First-principles data

formula	space group	theory	result
CsCmMo2O8	No. 49	HSE06	theoretical energy band gap 4.93 eV
RbLaSnSe3	No. 11	r2SCAN+rVV10	DOS-weighted average of E − E_VBM over occupied Sn 5s states -6.05 eV; Sn 5p PDOS per atom integrated over occupied states 2.0; Se 4p PDOS per atom integrated over occupied states 4.7; DOS-weighted average of E − E_VBM over occupied Se 4p states -2.02 eV